First-principles data

When MgBe2F6 in C2, No. 5 is calculated with HSE06 hybrid DFT, the calculated lowest direct bandgap is 9.36 eV, the density is 1.66 g/cm³ and the formation energy ΔE_cp relative to the most competing phases is 56 meV/atom.